Computed values

Within B3LYP-D4/C-PCM with no outer waters, [Mn(C5H7O2)(H2O)4]+ in water (octahedral, sextet, ligand bound by 2 carbonyl O; ligand, in any protonation state: acetylacetonate) is found to have a harmonic wavenumber of the highest-frequency mode of 3834 cm⁻¹.

[VCl(OH)(H2O)4]+ in water (octahedral, triplet) was studied in B3LYP-D4/C-PCM with no outer waters, where its harmonic wavenumber of the highest-frequency mode equals 3817 cm⁻¹.

Ru(NH3)4(OH)(H2O)²⁺ (aq) (octahedral, doublet) was studied in B3LYP-D4/C-PCM with no outer waters, where its harmonic wavenumber of the highest-frequency mode equals 3800 cm⁻¹.

the aqueous [Ta(H2P2O7)(OH)3(H2O)] complex (distorted octahedral, singlet, ligand bound by 2 phosphoryl O, protonated at phosphoryl O ×2; ligand, in any protonation state: pyrophosphate) was studied in B3LYP-D4/C-PCM with no outer waters, where its harmonic wavenumber of the highest-frequency mode equals 3814 cm⁻¹.

La(H2PO4)(H2O)8²⁺ (aq) (tricapped trigonal prismatic, singlet, ligand bound by 1 phosphoryl O, protonated at phosphoryl O ×2; ligand, in any protonation state: phosphate) was studied in B3LYP-D4/C-PCM with no outer waters, where its harmonic wavenumber of the highest-frequency mode equals 3842 cm⁻¹.

Within B3LYP-D4/C-PCM with no outer waters, Ru(NO3)(H2O)5²⁺ (aq) (octahedral, doublet, ligand bound by 1 O; ligand, in any protonation state: nitrate) is found to have a harmonic wavenumber of the highest-frequency mode of 3775 cm⁻¹.

aqueous [Cu(HS)(H2O)4]⁺ (square pyramidal, doublet; ligand, in any protonation state: sulfide) was studied in B3LYP-D4/C-PCM with no outer waters, where its harmonic wavenumber of the highest-frequency mode equals 3835 cm⁻¹.

Within B3LYP-D4/C-PCM with no outer waters, the SiF5(OH)²⁻ ion in water solution (octahedral, singlet) is found to have a harmonic wavenumber of the highest-frequency mode of 3841 cm⁻¹.

aqueous [Mn(H2O)6]³⁺ (octahedral, quintet) was studied in B3LYP-D4/C-PCM with no outer waters, where its harmonic wavenumber of the highest-frequency mode equals 3818 cm⁻¹.

Within B3LYP-D4/C-PCM with no outer waters, the aqueous [Ga(C4H3O6)(H2O)3] complex (octahedral, singlet, ligand bound by 1 alcohol O and 2 carboxyl O, protonated at alcohol O; ligand, in any protonation state: L-tartrate) is found to have a harmonic wavenumber of the highest-frequency mode of 3801 cm⁻¹.

Within B3LYP-D4/C-PCM with no outer waters, Ru(NH3)(OH)(H2O)4²⁺ (aq) (octahedral, doublet) is found to have a harmonic wavenumber of the highest-frequency mode of 3804 cm⁻¹.

Within B3LYP-D4/C-PCM with no outer waters, Al(C2F3O2)(H2O)5²⁺ (aq) (octahedral, singlet, ligand bound by 1 carboxyl O; ligand, in any protonation state: trifluoroacetate) is found to have a harmonic wavenumber of the highest-frequency mode of 3804 cm⁻¹.

[Ru(C8H5O4)(OH)(H2O)4]+ in water (octahedral, doublet, ligand bound by 1 carboxyl O, protonated at carboxyl O; ligand, in any protonation state: phthalate) was studied in B3LYP-D4/C-PCM with no outer waters, where its harmonic wavenumber of the highest-frequency mode equals 3789 cm⁻¹.

[Fe(NO3)(OH)(H2O)4]+ in water (octahedral, sextet, ligand bound by 1 O; ligand, in any protonation state: nitrate) was studied in B3LYP-D4/C-PCM with no outer waters (remark: a structure keeps a stray imaginary mode), where its harmonic wavenumber of the highest-frequency mode equals 3813 cm⁻¹.

Within B3LYP-D4/C-PCM with no outer waters, aqueous [Bi(NO3)(H2O)7]²⁺ (square antiprismatic, singlet, ligand bound by 1 O; ligand, in any protonation state: nitrate) is found to have a harmonic wavenumber of the highest-frequency mode of 3816 cm⁻¹.

[AsO2(HO2)2]- in aqueous media (distorted tetrahedral, singlet, ligand bound by 2 O, protonated at O ×2; ligand, in any protonation state: peroxide) was studied in B3LYP-D4/C-PCM with no outer waters, where its harmonic wavenumber of the highest-frequency mode equals 3701 cm⁻¹.

aqueous [Pb(C3H4N2)(OH)(H2O)2]⁺ (distorted seesaw, singlet, ligand bound by 1 ring N, protonated at ring N; ligand, in any protonation state: pyrazole) was studied in B3LYP-D4/C-PCM with no outer waters, where its harmonic wavenumber of the highest-frequency mode equals 3832 cm⁻¹.

[CrCl(H2O)4]+ in water (square pyramidal, quintet) was studied in B3LYP-D4/C-PCM with no outer waters, where its harmonic wavenumber of the highest-frequency mode equals 3837 cm⁻¹.

Within B3LYP-D4/C-PCM with no outer waters, [Zn(C6H5O)(H2O)5]+ in water (octahedral, singlet, ligand bound by 1 phenolic O; ligand, in any protonation state: phenolate) is found to have a harmonic wavenumber of the highest-frequency mode of 3829 cm⁻¹.

Within B3LYP-D4/C-PCM with no outer waters, [CuF2]- in aqueous media (linear, singlet) is found to have a harmonic wavenumber of the highest-frequency mode of 556 cm⁻¹.

a molecule of C2H3N3 in an aqueous environment (singlet, protonated at ring N; ligand, in any protonation state: 1,2,4-triazole) was studied in B3LYP-D4/C-PCM with no outer waters, where its harmonic wavenumber of the highest-frequency mode equals 3591 cm⁻¹.

a molecule of H2S2O3 in an aqueous environment (singlet, protonated at S and sulfuryl O; ligand, in any protonation state: thiosulfate) was studied in B3LYP-D4/C-PCM with no outer waters, where its harmonic wavenumber of the highest-frequency mode equals 3645 cm⁻¹.

Al(C6H13NO4)(OH)(H2O)4²⁺ (aq) (octahedral, singlet, ligand bound by 1 carboxyl O, protonated at alcohol O ×2 and amine N; ligand, in any protonation state: bicinate) was studied in B3LYP-D4/C-PCM with no outer waters, where its harmonic wavenumber of the highest-frequency mode equals 3814 cm⁻¹.

Within B3LYP-D4/C-PCM with no outer waters, aqueous [Ag(NH3)4]⁺ (tetrahedral, singlet) is found to have a harmonic wavenumber of the highest-frequency mode of 3583 cm⁻¹.

Within B3LYP-D4/C-PCM with no outer waters, CH3N4⁺ in aqueous solution (singlet, protonated at ring N ×2; ligand, in any protonation state: tetrazolate) is found to have a harmonic wavenumber of the highest-frequency mode of 3527 cm⁻¹.

aqueous [SbF4(H2O)]⁻ (distorted square pyramidal, singlet) was studied in B3LYP-D4/C-PCM with no outer waters, where its harmonic wavenumber of the highest-frequency mode equals 3838 cm⁻¹.

the Sn(C2H4O7P2)(H2O)2²⁻ ion in water solution (distorted seesaw, singlet, ligand bound by 2 phosphoryl O, protonated at alcohol O; ligand, in any protonation state: 1-hydroxyethane-1,1-diphosphonate) was studied in B3LYP-D4/C-PCM with no outer waters, where its harmonic wavenumber of the highest-frequency mode equals 3798 cm⁻¹.

Within B3LYP-D4/C-PCM with no outer waters, the WO2(C4H3O6)(OH)(H2O)²⁻ ion in water solution (distorted octahedral, singlet, ligand bound by 1 alcohol O and 1 carboxyl O, protonated at alcohol O; ligand, in any protonation state: L-tartrate) is found to have a harmonic wavenumber of the highest-frequency mode of 3796 cm⁻¹.

the aqueous [GeF(OH)3(H2O)] complex (trigonal bipyramidal, singlet) was studied in B3LYP-D4/C-PCM with no outer waters, where its harmonic wavenumber of the highest-frequency mode equals 3799 cm⁻¹.

Within B3LYP-D4/C-PCM with no outer waters, the aqueous [Ti(C4H6NO4)(OH)3(H2O)] complex (distorted octahedral, singlet, ligand bound by 1 amine N and 1 carboxyl O, protonated at carboxyl O; ligand, in any protonation state: L-aspartate) is found to have a harmonic wavenumber of the highest-frequency mode of 3815 cm⁻¹.

[Ni(CH3O3S)(H2O)5]+ in water (octahedral, triplet, ligand bound by 1 sulfuryl O; ligand, in any protonation state: methanesulfonate) was studied in B3LYP-D4/C-PCM with no outer waters, where its harmonic wavenumber of the highest-frequency mode equals 3822 cm⁻¹.

Within B3LYP-D4/C-PCM with no outer waters, aqueous [TiCl3(H2O)3]⁺ (octahedral, singlet) is found to have a harmonic wavenumber of the highest-frequency mode of 3794 cm⁻¹.